Calculated properties

compound & space group & system & method & remark & result \\
\hline
monoclinic Cu2SiS3 & Cc & - & r²SCAN+rVV10 & - & r2SCAN Boltzmann-transport lattice thermal conductivity κ_l along the best-conducting direction at room temperature 5.45 W m⁻¹ K⁻¹ \\
Sm₃CuGeS₇ & P6₃, hexagonal & - & r²SCAN & 4f moments left out & net magnetic moment μ 0.00 μ_B/atom \\
Ca₂ZrO₄ & Pbam, orthorhombic & - & r²SCAN with the gap of HSE06, with independent particles & - & extinction coefficient k of the film at 365 nm 0.00; real part of the film's complex refractive index at 365 nm 2.00 \\
BaPt & P6₃/mmc, hexagonal & - & r²SCAN+rVV10 & - & G-modulus 20 GPa; tensile modulus 53 GPa \\
BiAl(BO₃)₂ & C2, monoclinic & - & r²SCAN0 & - & computed band-gap energy 6.72 eV \\
Hf₄GaC₃ & P6₃/mmc, hexagonal & - & r²SCAN, at 300 K with vibrations & - & mean atomic volume at room temperature (r²SCAN, lattice vibrations included) 14.49 Å³ per atom \\
RbLa₂Mn₂O₇ & I4/mmm, tetragonal & - & r²SCAN & - & ρ 6.30 g/cc; decomposition energy (negative if stable) 64 meV per atom; cohesive energy 5.64 eV per atom; electronic density of states at the Fermi level N(E_F) 0.08 per eV per atom \\
Ga₂Se₅ & C2/c, monoclinic & - & r²SCAN & - & bulk modulus B 14 GPa \\
β-tellurium(VI) oxide & - & - & HSE06 & - & static dielectric constant ε_0 11.9 \\
MgCd4Te5 & I-4 & - & r²SCAN with independent particles and G0W0's gap & - & difference in optical absorption threshold between polarizations 0.00 eV; high-frequency dielectric constant ε_∞ in the independent-particle approximation 6.30; α(589 nm) 0.00 per μm \\
AuAsS & Pca2₁, orthorhombic & - & r²SCAN+rVV10 & - & BTE-calculated LTC along the a axis at room temperature using r2SCAN 2.00 W m⁻¹ K⁻¹; r2SCAN lattice thermal conductivity κ_L in the b direction at room temperature from the phonon Boltzmann equation 20.77 W m⁻¹ K⁻¹; c-axis κ_lat at room temperature from first-principles Boltzmann transport (r²SCAN) 16.66 W m⁻¹ K⁻¹; MFP below which phonons contribute 50% of κ_lat at room temperature (r²SCAN, BTE) 101.2 nm; mean κ_lat at room temperature with no phonon–isotope scattering (r2SCAN phonon BTE) 13.16 W m⁻¹ K⁻¹; four-phonon contribution to the total scattering rate of heat-carrying phonons at room temperature (BTE, r2SCAN) 11.5 % \\
praseodymium indate (PrInO₃) & Pnma, orthorhombic & - & r²SCAN & - & atomic volume 13.8 Å³ per atom \\
RbLaNb₂O₇ & Imma, orthorhombic & - & DD-RSH-CAM with spin-orbit coupling & - & computed band-gap energy 4.83 eV \\
Nd₄As₃Te & Cmmm, orthorhombic & - & r²SCAN & - & electrical resistivity due to phonon scattering at room temperature in the direction of highest conductivity, calculated with r²SCAN 22.30 μΩ-cm \\
L12 Ni₃Ge & Pm3̄m, cubic & - & r²SCAN, quasi-harmonic to first order & - & average linear CTE at room temperature (r2SCAN) 12.25 ×10⁻⁶ K⁻¹; r²SCAN mean coefficient of linear thermal expansion (CLTE) between 300 and 1000 K 13.0 ×10⁻⁶ K⁻¹; r2SCAN Grüneisen parameter γ at room temperature 2.19; (∂P/∂T)_V at room temperature (r2SCAN) 7.71 MPa/K \\
Cu2ZnSiSeS3 & Pc & temperature: 300 & r²SCAN & - & r2SCAN Boltzmann-transport lattice thermal conductivity κ_l along the best-conducting direction at room temperature 6.00 W m⁻¹ K⁻¹; mean κ_lat at room temperature with no phonon–isotope scattering (r2SCAN phonon BTE) 5.72 W m⁻¹ K⁻¹; four-phonon contribution to the total scattering rate of heat-carrying phonons at room temperature (BTE, r2SCAN) 12.2 %; MFP below which phonons contribute 50% of κ_lat at room temperature (r²SCAN, BTE) 169.7 nm; BTE-calculated LTC along the a axis at room temperature using r2SCAN 5.61 W m⁻¹ K⁻¹; r2SCAN lattice thermal conductivity κ_L in the b direction at room temperature from the phonon Boltzmann equation 5.39 W m⁻¹ K⁻¹ \\